compound & space group & method & calculated G₀W₀+SOC gap difference E_g(direct) − E_g(fundamental) [eV] \\
\hline
orthorhombic Cd₄TeSe₃ & Pmm2, orthorhombic & G0W0@r2SCAN (with r2SCAN's spin-orbit coupling added) & 0.00 \\
ZnIn2Te4 & I-4 & G0W0@r2SCAN (with r2SCAN's spin-orbit coupling added) & 0.00 \\
chalcopyrite zinc silicon arsenide & - & G0W0@r2SCAN (with r2SCAN's spin-orbit coupling added) & 0.00 \\
wolframite-type scandium tantalate & - & G0W0@r2SCAN (with r2SCAN's spin-orbit coupling added) & 0.00 \\
tetragonal LaTeCl & P4/nmm, tetragonal & G0W0@r2SCAN (with r2SCAN's spin-orbit coupling added) & 0.00 \\
tetragonal AgAlGeSe₄ & I4̄, tetragonal & G0W0@r2SCAN (with r2SCAN's spin-orbit coupling added) & 0.00 \\
tetragonal silver zinc gallium selenide AgZn₂GaSe₄ & I4̄2m, tetragonal & G0W0@r2SCAN (with r2SCAN's spin-orbit coupling added) & 0.00 \\
tetragonal lanthanum fluoride sulfide & P4/nmm, tetragonal & G0W0@r2SCAN (with r2SCAN's spin-orbit coupling added) & 0.00 \\
tetragonal BTO & P4mm, tetragonal & G0W0@r2SCAN (with r2SCAN's spin-orbit coupling added) & 0.45 \\